Calculated properties

We ran DFT-HSE06 on the (100) face of Sc₃AsTe (P2₁/m) (6.4 Å thick film) (remark: doubtful: it includes the strain energy of another functional's geometry) and found that its specific surface energy is 0.96 J/m2.
When the (010) face of Mg₂GeSiN₄ (Pmn2₁) (11.4 Å thick film) is calculated with DFT-HSE06, the specific surface energy is 1.47 J/m2.